Simulation summary

Sb2Al2NAs3 in P-4m2 was studied in DFT (r2SCAN), where its theoretical density equals 4.702 g/cm^3, its mean nearest-neighbour distance equals 2.393 angstrom, its length of lattice vector a equals 4.127 angstrom, its unit-cell edge length c equals 11.12 angstrom and its mean distance d_avg of the 2 nearest atoms from the Sb site equals 2.255 angstrom.